Zn$_2$Hf$_3$(101) slab (P4/mmm, tetragonal), 9.5 Å thick layer by DFT (r2SCAN) -> mean distance to the nearest neighbour 2.829 Å, distance between the film's outermost nuclei 9.301 Å, shortest distance between two atoms 2.761 Å
CaNiPN, (100) film, about 7 Å thick (on the ordered crystal's own axes), with Ba for the outermost Ca by DFT (PBEsol) -> mean distance to the nearest neighbour 1.961 Å, height between the outermost atoms 5.945 Å, distance from a replaced site to the nearest atom of the rest of the film 2.518 Å
Pt2In3 (P-3m1), (0001) surface, 5.5 Å film by DFT (r2SCAN) -> mean distance to the nearest neighbour 2.773 Å, distance between the film's outermost nuclei 3.743 Å, shortest distance between two atoms 2.754 Å
Pb2CdSnTe4 (R3m), (11-20) surface, 11.2 Å film by hybrid DFT (HSE06) -> mean distance to the nearest neighbour 2.946 Å, distance between the film's outermost nuclei 9.556 Å, shortest distance between two atoms 2.756 Å
InSbS (Cm, monoclinic), sheet, 1 monolayer by HSE06+D3 -> mean distance to the nearest neighbour 2.576 Å, height between the outermost atoms 5.485 Å, lattice constant a 3.985 Å, lattice constant b 12.56 Å
Sn$_6$In$_5$(110) slab (C2/m, monoclinic), 16.2 Å thick layer by DFT (PBEsol) -> mean distance to the nearest neighbour 3.013 Å, distance between the film's outermost nuclei 14.50 Å, shortest distance between two atoms 2.946 Å
K$_2$N$_2$F(010) slab (C2/m, monoclinic), 3.8 Å thick layer by DFT (r2SCAN) -> mean distance to the nearest neighbour 1.961 Å, distance between the film's outermost nuclei 2.288 Å, shortest distance between two atoms 1.165 Å
Sn$_2$TaS$_2$Se$_4$ (C2/m, monoclinic), sheet, thickness of 2 layers by r²SCAN+D3(BJ) -> mean distance to the nearest neighbour 2.575 Å, height between the outermost atoms 9.113 Å, mean spacing of the layers 6.079 Å
ZnNiBa$_2$(11$\bar{2}$0) slab (R3m, rhombohedral), 8.7 Å thick layer by DFT (r2SCAN) -> mean distance to the nearest neighbour 2.744 Å, distance between the film's outermost nuclei 6.801 Å, shortest distance between two atoms 2.347 Å
AlGaNAs(110) slab (P222$_1$, orthorhombic), 3.6 Å thick layer by DFT (r2SCAN) -> mean distance to the nearest neighbour 1.953 Å, distance between the film's outermost nuclei 2.912 Å, shortest distance between two atoms 1.783 Å
MgSc6Ir5 (Immm), (001) surface, 6.9 Å film by DFT (r2SCAN) -> mean distance to the nearest neighbour 2.727 Å, distance between the film's outermost nuclei 4.885 Å, shortest distance between two atoms 2.656 Å
InIr$_2$W(110) slab (P4/mmm, tetragonal), 16.1 Å thick layer by DFT (r2SCAN) -> mean distance to the nearest neighbour 2.700 Å, distance between the film's outermost nuclei 15.41 Å, shortest distance between two atoms 2.553 Å
RhSrAs(001) slab (P2$_1$3, cubic), 6.5 Å thick layer by DFT (r2SCAN) -> mean distance to the nearest neighbour 2.524 Å, distance between the film's outermost nuclei 4.976 Å, shortest distance between two atoms 2.332 Å
B11 AuTi(100) slab, 9.9 Å thick layer by DFT (r2SCAN) -> mean distance to the nearest neighbour 2.668 Å, distance between the film's outermost nuclei 8.317 Å, shortest distance between two atoms 2.643 Å
TaNb6Mo2 (C2/m), (100) surface, 19.5 Å film by DFT (r2SCAN) -> mean distance to the nearest neighbour 2.737 Å, distance between the film's outermost nuclei 18.00 Å, shortest distance between two atoms 2.614 Å
AlAu$_2$Pd$_2$(001) slab (I4/mmm, tetragonal), 9.0 Å thick layer by DFT (r2SCAN) -> mean distance to the nearest neighbour 2.679 Å, distance between the film's outermost nuclei 6.945 Å, shortest distance between two atoms 2.558 Å
AgNiSe$_3$(010) slab (C2/m, monoclinic), 5.8 Å thick layer by DFT (r2SCAN) -> mean distance to the nearest neighbour 2.414 Å, distance between the film's outermost nuclei 4.762 Å, shortest distance between two atoms 2.322 Å
CuFrF$_3$(100) slab (I4/mcm, tetragonal), 13.3 Å thick layer by DFT (r2SCAN) -> mean distance to the nearest neighbour 2.100 Å, distance between the film's outermost nuclei 12.15 Å, shortest distance between two atoms 1.813 Å
Al$_8$Nb$_3$(100) slab (C2/m, monoclinic), 4.6 Å thick layer by DFT (r2SCAN) -> mean distance to the nearest neighbour 2.660 Å, distance between the film's outermost nuclei 3.620 Å, shortest distance between two atoms 2.586 Å
YIr4Ga6, (001) film, about 9 Å thick (on the ordered crystal's own axes), with Cd for the outermost Ga by DFT (PBEsol) -> mean distance to the nearest neighbour 2.531 Å, height between the outermost atoms 8.606 Å, distance from a replaced site to the nearest atom of the rest of the film 2.785 Å
Fr$_2$Te$_3$(110) slab (Cmc2$_1$, orthorhombic), 13.9 Å thick layer by hybrid DFT (HSE06) -> mean distance to the nearest neighbour 3.208 Å, distance between the film's outermost nuclei 13.26 Å, shortest distance between two atoms 2.741 Å
C40 VSi2 (P6422), (11-20) surface, 9.8 Å film by DFT (r2SCAN) -> mean distance to the nearest neighbour 2.456 Å, distance between the film's outermost nuclei 8.999 Å, shortest distance between two atoms 2.395 Å
NiRhY$_4$(001) slab (C2/c, monoclinic), 10.1 Å thick layer by DFT (r2SCAN) -> mean distance to the nearest neighbour 2.699 Å, distance between the film's outermost nuclei 8.650 Å, shortest distance between two atoms 2.576 Å
Pt$_2$YGe(110) slab (Pnma, orthorhombic), 7.6 Å thick layer by DFT (r2SCAN) -> mean distance to the nearest neighbour 2.544 Å, distance between the film's outermost nuclei 6.648 Å, shortest distance between two atoms 2.415 Å
ZrAg$_2$Sr$_2$S$_5$(010) slab (C2/m, monoclinic), 5.8 Å thick layer by hybrid DFT (HSE06) -> mean distance to the nearest neighbour 2.518 Å, distance between the film's outermost nuclei 5.086 Å, shortest distance between two atoms 2.351 Å
Sn$_2$GaY$_6$(10$\bar{1}$0) slab (P$\bar{6}$2m, hexagonal), 14.2 Å thick layer by DFT (r2SCAN) -> mean distance to the nearest neighbour 3.059 Å, distance between the film's outermost nuclei 12.43 Å, shortest distance between two atoms 2.976 Å
GaCrAg$_2$F$_8$(010) slab (Cmmm, orthorhombic), 7.6 Å thick layer by hybrid DFT (HSE06) -> mean distance to the nearest neighbour 1.979 Å, distance between the film's outermost nuclei 6.502 Å, shortest distance between two atoms 1.841 Å
HfCs$_2$Cl$_4$Br$_2$(100) slab (C2/m, monoclinic), 12.7 Å thick layer by hybrid DFT (HSE06) -> mean distance to the nearest neighbour 2.746 Å, distance between the film's outermost nuclei 10.91 Å, shortest distance between two atoms 2.444 Å
W2S3Se (P21/m), sheet, 2 layers by rev-vdW-DF2 -> mean distance to the nearest neighbour 2.434 Å, height between the outermost atoms 9.650 Å, mean spacing of the layers 6.236 Å
BeSiSb2 (I-42d), (110) surface, 10.2 Å film by DFT (r2SCAN) -> mean distance to the nearest neighbour 2.469 Å, distance between the film's outermost nuclei 8.863 Å, shortest distance between two atoms 2.400 Å
HgK$_2$GeSe$_4$(100) slab (I$\bar{4}$2m, tetragonal), 11.9 Å thick layer by hybrid DFT (HSE06) -> mean distance to the nearest neighbour 2.657 Å, distance between the film's outermost nuclei 10.78 Å, shortest distance between two atoms 2.376 Å
Ir$_3$La$_8$(0001) slab (R$\bar{3}$, rhombohedral), 8.1 Å thick layer by DFT (r2SCAN) -> mean distance to the nearest neighbour 2.954 Å, distance between the film's outermost nuclei 6.934 Å, shortest distance between two atoms 2.838 Å